First-principles data

According to r2SCAN+rVV10, monoclinic K2 Np1 Se3 [C2/m] has a shortest Np–Se bond length of 2.85 Å and a shortest K–Se bond length of 3.13 Å.
At the r2SCAN+rVV10 level, monoclinic C<sub>4</sub>H<sub>16</sub>B<sub>10</sub> [C2/c] shows a mean Bader effective charge Q<sub>B</sub> of C of -1.05 e, a mean Bader effective charge Q<sub>B</sub> of H of -0.27 e and a mean Bader effective charge Q<sub>B</sub> of B of 0.85 e.
According to r2SCAN+U, LiMn2Fe2(PO4)4 [Pm] has a shortest P–O bond length of 1.49 Å, a shortest Fe–O bond length of 1.88 Å, a shortest Mn–O bond length of 1.89 Å and a shortest Li–O bond length of 1.90 Å.
According to r2SCAN meta-GGA, tetragonal In1 Ru4 Sn6 [I-42m] has a DOS at the Fermi level of 0.56 per eV per atom.
At the r2SCAN+U level, tetragonal Cr1 Mg30 Ni1 O32 [P4/mmm] shows a m*<sub>DOS</sub> (electrons) of 13 m_0, a conduction-band effective DOS at room temperature of 1.2e+21 per cm³, an energy distance to the next-lowest conduction band with the same spin orientation of 0.01 eV, an energy separation to the opposite-spin conduction band minimum of 0.70 eV, a hole mass of 34 m_0 and a hole DOS mass m<sub>dh</sub> of 7.8 m_0.
According to r2SCAN meta-GGA, cubic Co2 V1 Zn1 [Fm-3m] has an interband ε<sub>2</sub> at 0.5 eV of 17, an interband ε<sub>2</sub> at 0.75 eV of 18, an interband ε<sub>2</sub> at 1 eV of 30, an interband ε<sub>2</sub> at 1.25 eV of 32, an interband ε<sub>2</sub> at 1.5 eV of 31 and an interband ε<sub>2</sub> at 2 eV of 32.
At the r2SCAN meta-GGA level, monoclinic Cd1 Na1 S3 Sb1 [C2/c] shows an E<sub>hull</sub> of 10 meV atom⁻¹, an E<sub>coh</sub> of 3.06 eV per atom, a crystal density of 4.15 g/cm3 and a heat of formation with spin-orbit effects included of -0.793 eV per atom. In the lab, Cd1 Na1 S3 Sb1 (monoclinic) shows a density of 4.23 g/cm³ (X-ray density).
At the r2SCAN meta-GGA level, SrAu2Sn3 [C2/m] shows a Drude plasma energy ħΩ_p of 4.07 eV, a root-mean-square Fermi velocity of 7.08 ×10⁵ m/s, a resistivity–mean free path product (ρλ) of 22.1 ×10⁻¹⁶ Ω m², a lowest free-carrier plasma energy of 3.09 eV, a maximum Drude plasma frequency of 5.02 eV and a resistivity × MFP along the best axis of 15.0 ×10⁻¹⁶ Ω m².
At the r2SCAN meta-GGA level, tetragonal Ba1 Sr1 Zn2 [P4/mmm] shows a principal EFG component V<sub>zz</sub> at the Ba site of 3.29 ×10²¹ V/m², a Ba-site field-gradient asymmetry parameter of 0.00, a magnitude of the Ba quadrupole coupling constant of 18.7 MHz, a highest ν<sub>NQR</sub>(Ba) of 9.37 MHz, a principal EFG component V<sub>zz</sub> at the Sr site of -1.61 ×10²¹ V/m² and a Sr-site field-gradient asymmetry parameter of 0.00.
According to r2SCAN meta-GGA, YFeAl2 [Cmcm] has a ρλ along the worst axis of 22.1 ×10⁻¹⁶ Ω m² and a spin polarization of the current of 28 %.
At the r2SCAN+rVV10 level, orthorhombic Ac1 Pr1 S3 [Pnma] shows a shortest Pr–S bond length of 2.88 Å and a shortest Ac–S bond length of 2.96 Å.
According to r2SCAN meta-GGA, rhombohedral Ba1 Ni1 Si2 [R-3m] has an interband ε<sub>2</sub> at 0.5 eV of 29, an interband ε<sub>2</sub> at 0.75 eV of 19, an interband ε<sub>2</sub> at 1 eV of 13, an interband ε<sub>2</sub> at 1.25 eV of 10, an interband ε<sub>2</sub> at 1.5 eV of 8.7 and an interband ε<sub>2</sub> at 2 eV of 8.3.